Simulation summary

Calculations on trigonal ordered CdS0.75Te0.25 [P3m1] (-3.6% (0001) biaxial strain, out-of-plane dimension fixed) with PBEsol yield an energy relative to the unstrained structure of 30.86 meV/atom and a ⟨σ∥⟩ (tension positive) of -5.176 GPa.